First-principles data

[PBEsol] AgCuAlGaSe₂Te₂ (P2), superlattice with a 2 + 2 repeat: directionally averaged hole effective mass (harmonic mean) = 0.207 m_0
[PBEsol] Ti2Ru3BiSb (R3m), 2 + 2 superlattice (remark: doubtful: the gap is so narrow that the bands may be inverted): directionally averaged hole effective mass (harmonic mean) = 0.591 m_0